Within harmonic transition-state theory on RPBE//rev-vdW-DF2, CH$_3$CH$_2$OH(ads) → CH$_3$CH$_2$O(ads) + H(ads) on Ru(0001) with 1.3 nm⁻² of preadsorbed 1,5-cyclooctadiene (1.59 nm² cell, cod: 1,5-cyclooctadiene) (remark: the reactant is unbound in this method, so this means little) is found to have a log10 of the forward rate coefficient in s⁻¹ at 200 °C of 7.0, a log10 of the forward rate coefficient in s⁻¹ at 300 °C of 8.0 and a log10 of the forward rate coefficient in s⁻¹ at 400 °C of 8.6.
Within TASK, an O vacancy with added H and F near the interface of SiO2 on Si0.75Ge0.25(001) strained to Si (z = 0.3 Å into Si$_{0.75}$Ge$_{0.25}$, with z = 0 at interface 1) (remark: one site in one model; one charge is only metastable; the same calculation in HSE06 missed its lab check) is found to have a defect transition level (+2/0) above E$_V$ of Si$_{0.75}$Ge$_{0.25}$ of -1.05 eV and a defect transition level (+1/0) above E$_V$ of Si$_{0.75}$Ge$_{0.25}$ of -2.43 eV.
HCOOH/Rh(100) was studied in r2SCAN+rVV10//rev-vdW-DF2 (remark: the same calculation in rev-vdW-DF2 missed its lab check on binding energies), where its Gibbs free energy change on adsorption (harmonic) at 200 °C and 10 Pa equals 0.19 eV, its Gibbs free energy change on adsorption (harmonic) at 300 °C and 10 Pa equals 0.43 eV and its Gibbs free energy change on adsorption (harmonic) at 400 °C and 10 Pa equals 0.67 eV.
Within ωB97M-V/SMD//B3LYP-D4, the second intermediate in the cleavage of the Ge–Si bond of the SiGe cluster model Ge(SiH$_3$)(OH)$_2$-SiH$_3$ by OH⁻ in aqueous solution (1 further explicit water, etchant at 1 mol/L, associative path; at this point: with the bond broken and a new group on the center) is found to have a net atomic charge of the germanium centre from intrinsic atomic orbitals of 1.32 e and a partial charge on the leaving silicon from intrinsic atomic orbital analysis of -0.28 e.
A C atom (in a molecule with no bond to the surface; bonded to 3 H and C; C-C 1.53 Å) of intact adsorbed 2,2,6,6-tetramethyl-3,5-heptanedione (enol) on α-cristobalite SiO$_2$ (101) with a trimethylsiloxy grafting density of 2.4 nm⁻² and a surface OH density of 2.4 nm⁻² (at a coverage of 0.61/nm²) was studied in HSE06 ΔSCF on r2SCAN+rVV10 geometries (remark: not checked against measurements; one of several forms of this termination), where its core-level C 1s binding-energy shift (relative to C bonded to 3 H and C in gaseous Hthd, a mean over 3 such atoms) equals -0.86 eV.
Within r2SCAN, a Zn atom (neighbours O at 1.92, 1.96, 2.05 and 2.13 Å; nearest metal Zn at 2.59 Å; 3.98 Å from the defect) at interstitial H (charge +1; as a hydroxyl; nearest metals Zn at 2.3 Å, Zn at 2.4 Å, Ga at 2.5 Å, Zn at 2.6 Å and Ga at 2.7 Å) in In-Ga-Zn oxide (amorphous, 1:3:6 metal atomic ratio) (remark: such values missed their lab check; a learned potential made the glass; the sign means little, as η is near 1) is found to have a ⁶⁷Zn quadrupolar coupling constant C_Q of 21.6 MHz and an asymmetry parameter η of the electric field gradient tensor of 0.94.
Si$_3$H$_8$(ads) → SiH$_3$SiHSiH$_3$(ads) + H(ads) on Ti$_5$Si$_3$(0001) with mixed Si/Ti termination was studied in optB88-vdW//rev-vdW-DF2 (remark: not checked against measurements; the program warned about an electronic state), where its ΔE$_{rxn}$ (species adsorbed separately) equals -1.61 eV.
A surface O atom (bonded to 3 Zn, and to Si of the adsorbate; 0.2 Å above the adsorbate-free surface's top heavy atom) beside reacted SiMe3Cl (split into C3H9Si (on O) and Cl (on Zn)) on ZnO(10$\bar{1}$0) (wurtzite, clean surface) (at a coverage of 0.75/nm²) was studied in r2SCAN ΔSCF on r2SCAN+rVV10 geometries (remark: its lab check passed, but had no case like this; other products may be lower), where its O 1s BE (vs. E$_{vac}$ of the adsorbate-free surface, one-point calibration to experiment) equals 536.61 eV, its O 1s binding energy shift relative to the substrate peak equals 1.14 eV, its O 1s initial-state shift vs. the substrate line equals 0.69 eV and its core-hole screening contribution to the O 1s BE shift relative to the substrate signal equals 0.45 eV.
Within DLPNO-CCSD(T)/CBS//B3LYP-D4 plus ωB97M-V/SMD solvation, the aqueous cleavage of the Si-Si bond of SiH3-SiH3 (a cluster model of silicon) by HF2⁻ (no further explicit waters, etchant at 1 mol/L, associative path) (remark: this method missed its lab check; B3LYP-D4 and ωB97M-V disagree, so the saddle may be misplaced; with so few waters the barrier may be far off) is found to have a ΔG‡ at 25 °C (maximum rise in G from the reactants or any prior minimum) of 75.1 kJ mol⁻¹ and a log10(k$_{Eyring}$/s⁻¹) per bond at 25 °C with 1 mol/L etchant of -0.4.
Within ωB97M-V/SMD//B3LYP-D4, HF$_2$⁻ attack on a Sn(OH)F$_2$-OSn(OH)$_3$ cluster representing SnO$_2$ with Sn–O bond rupture in aqueous medium (plus 3 explicit H2O, etchant conc. 1 M, route beginning with attachment of the incoming group to the metal) (remark: this method missed its lab check; includes the metal's uptake of water; the metal may hold too few waters; forms with a further bridge, which can be much lower, were left out) is found to have a G(product complex) − G(separated reactants) at 25 °C of -183.4 kJ mol⁻¹.
An O atom (bonded to 2 In, 1 Ga and 1 Zn at 1.93 to 2.44 Å) in In-Ga-Zn oxide (amorphous, 2:1:1 metal atomic ratio) (pristine structure from quench run 8) was studied in r2SCAN (remark: such values missed their lab check; a learned potential made the glass), where its ¹⁷O C_Q equals -3.52 MHz and its asymmetry parameter η of the electric field gradient tensor equals 0.55.
Within PBEsol on HSE06 geometries, the Au$_{Si}$-Sb$_{Si}$ complex in diamond cubic silicon (charge +1, spin 1/2, about Cs symmetry, nucleus: Si with 4 Si at 2.35 to 2.37 Å, 7.81 Å from the atom with the most spin, mean of 2 alike) (remark: the ground state is unsure) is found to have a net unpaired spin inside the atomic Voronoi polyhedron of 0.017 electrons.
Within ωB97X-D3(BJ), the gas-phase abstraction Ir(acac)(CO)2 + O → Ir(CH3C(O)CHC(CH2)O)(CO)2 + OH (acac: acetylacetonate) is found to have a relative entropy of the step-2-of-2 transition state with respect to the separated reactants at 298 K and 1 bar, triplet pathway of -111.7 J/(mol K) and a zero-point contribution to the transition-state enthalpy relative to the separated reactants, triplet path, step 2 of 2 of -16.0 kJ mol⁻¹.
A Ba$_{In}$ center in cubic indium oxide (1 × 10²⁰ cm⁻³ defects in the -1 charge state on S$_6$ indium sites, excluding phonon scattering by free carriers) was studied in HSE06 (partly with r2SCAN force constants) + T-matrix and Boltzmann transport (remark: the same calculation in r2SCAN missed its lab check on dopants that give free carriers; the defect's scattering is probably a little low; rough, as an atom is too loosely held to be harmonic), where its κ$_L$ at 200 K equals 15.5 W/(m·K), its κ$_L$ at 400 K equals 7.88 W/(m·K) and its κ$_L$ at 600 K equals 5.58 W/(m·K).
acid hydrolysis of the Ge–O bond in Ge(OH)$_3$-OSiH$_3$ (a cluster model of SiGe oxide) with aqueous H$_3$O⁺ (2 added explicit waters, c(etchant) = 1 mol/L, along the associative path) was studied in r2SCAN-D4/SMD//B3LYP-D4 (remark: this method missed its lab check; probably too high, as the hydronium must stay beside the bond), where its ΔG‡ at 25 °C (maximum rise in G from the reactants or any prior minimum) equals 50.3 kJ mol⁻¹ and its log10(k$_{Eyring}$/s⁻¹) per bond at 25 °C with 1 mol/L etchant equals 4.0.
Within LC-ωPBE-D3(BJ)/SMD//B3LYP-D4, the aqueous cleavage of the Si-Si bond of Si(SiH3)(OH)2-SiH3 (a cluster model of silicon) by OH⁻ (6 further explicit waters, etchant at 1 mol/L, associative path) (remark: this method missed its lab check) is found to have a G(product complex) − G(separated reactants) at 25 °C of -125.4 kJ mol⁻¹.